r2SCAN run on Rh4SnSb3 in No. 6 finished: resistivity times mean free path along worst axis = 32.4 ×10⁻¹⁶ Ω m²
r2SCAN run on KNaRuO4 in No. 11 finished: net moment = 0.00 μB per atom
r2SCAN run on La2NiGeN in No. 11 finished: states at the Fermi level = 0.46 per eV per atom
r2SCAN run on BaGa4Al3 in P4/mmm finished: interband ε2 (3 eV) = 18, interband ε2 (5 eV) = 4.6